When AuGa6Ru5(001) [No. 71] (12.7 Å thin film) is calculated with DFT-PBEsol, the electron work function is 4.88 eV.
We ran r2SCAN+rVV10 on PoY(001) [No. 225] (6.2 Å thin film) and found that its electron work function is 3.39 eV.
When Ge4Ti6Zr(0001) [No. 166] (21.1 Å thin film) is calculated with DFT (r2SCAN), the electron work function is 4.66 eV.
When Ca2Sr2Zn3(0001) [No. 166] (8.8 Å thin film) is calculated with optPBE-vdW, the electron work function is 2.63 eV.
We ran r2SCAN+rVV10 on B4RuU(010) [No. 65] (14.0 Å thin film) and found that its electron work function is 3.22 eV.
When the (11-20) surface of Nb2V2CN3 [P3m1] (5.8 Å film) is calculated with hybrid DFT (HSE06) (remark: doubtful: the cells may be in different spin or electronic states, so their differences needn't come from the stated change), the electron work function is 3.60 eV.
When AgS8V4(001) [No. 119] (9.6 Å thin film) is calculated with hybrid DFT (HSE06) (remark: doubtful), the electron work function is 6.34 eV.
When Co2Fe2Pd(101) [No. 139] (10.9 Å thin film) is calculated with DFT (r2SCAN), the electron work function is 4.31 eV.
We ran BEEF-vdW on a (11-20) film of LiYbPb (about 10 Å thick) and found that its electron work function is 3.71 eV.
We ran DFT-PBEsol on Au2Pt3(10-11) [No. 166] (9.7 Å thin film) and found that its electron work function is 5.51 eV.
We ran DFT-PBEsol on Sc2SeTe(11-20) [No. 187] (5.8 Å thin film) and found that its electron work function is 3.28 eV.
We ran r2SCAN+SOC on SbScY(100) [No. 129] (10.7 Å thin film) and found that its electron work function is 3.55 eV.